[DD-PBE0 on HSE06 geometries] 3C-SiC [F-43m], Si on C's site, 3C polytype, charge +1, spin 1/2, about Cs symmetry, nucleus: Si with 4 Si at 2.16 to 2.24 Å, part of the defect and with the most spin (remark: the isotropic part lacks core polarization): isotropic hyperfine constant a(²⁹Si) = -2.24 MHz, A_dip(²⁹Si) (A∥ = A_iso + 2A_dip) = -40.1 MHz
[r2SCAN on HSE06 geometries] diamond cubic silicon [Fd-3m], substitutional gold neighboring substitutional antimony, charge 0, spin 1, about C3v symmetry, nucleus: Si with 3 Si at 2.33 to 2.35 Å and 1 Sb at 2.53 Å, 4.17 Å from the atom with the most spin, mean of 3 alike (remark: the ground state is unsure; the isotropic part lacks core polarization): isotropic hyperfine constant a(²⁹Si) = -3.39 MHz, A_dip(²⁹Si) (A∥ = A_iso + 2A_dip) = -1.26 MHz